[r2SCAN meta-GGA] tetragonal ScMg4O4N (I4/m): mass density = 3.69 g/cm^3, E_hull (compound itself excluded from the hull) = 77 meV atom⁻¹, atomisation energy per atom = 5.44 eV/atom